Calculated properties

Crystal; System; Functional; Remark; ε(+1/0) − E_VBM, 4H-SiC [eV]; ε(0/-1) − E_VBM, 4H-SiC [eV]
near-interface C_Si in SiO2/4H-SiC (polar faces); 4H-SiC(0001) Si face against SiO2, interface 1, 3.2 Å into the 4H-SiC, 4 C nearest neighbours; HISS; "one site in one model; one charge is only metastable; the same calculation in HSE06 missed its lab check"; -0.03; 3.76